the CsPbTlBr6(11-20) surface (P312) (3.8 Å thick film) was studied in PBEsol+D3(BJ), where its calculated minimum direct band gap equals 1.947 eV. V_Te^{×} (next to 3 La, 2 Sc and 1 Y) in La3Y2ScTe6 (C2/m) (simulation box of 36 atoms) was studied in vdW-DF3-opt2, where its mean density of states in a window of roughly ±0.4 eV centred on E_F equals 0.700 states/eV per atom.